Simulation summary

Crystal & Symmetry & Case & observed & Theory & Remark & Result \\
\hline
BiSbSe$_3$ & - & two-dimensional (2D) nanosheet & - & HSE06 & doubtful & ionization potential (IP) 5.99 eV \\
In$_2$AlGaP$_4$ & P$\bar{4}$m2 & 2/2 superlattice & Al0.25Ga0.25In0.5P (alloy, F-43m): band gap 2.25 eV (disordered alloy, at direct-indirect crossover composition) & HSE06@PBE & - & theoretical band gap 2.12 eV \\
tulameenite (FePt$_2$Cu) & - & - & - & PBE & not the ground state & ΔE$_f$ -0.18 eV per atom \\
InGaSeTe & - & two-dimensional (2D) nanosheet, bilayer, one layer rotated by 180°, Se directly above Te & - & r2SCAN+D3(BJ) & doubtful & E$_{vac}$ − E$_{CBM}$ 4.42 eV \\